Computed values

HSE06 predicts that P on O's site in monoclinic HfO2 (space group P21/c) (on the O site with 3 Hf neighbours at a mean 2.08 Å, net spin 0 μB at charge +1 and 1 μB at charge 0) (remark: it has rearranged away from the named sites; a lower electronic state was found; one charge is never the lowest (negative U); such energies were too low in their lab check) has an E<sub>em</sub>^vert (e⁻ capture, initial q = +1) of 0.23 eV and a vertical electron photoionization energy of the defect in charge state 0 of 4.16 eV.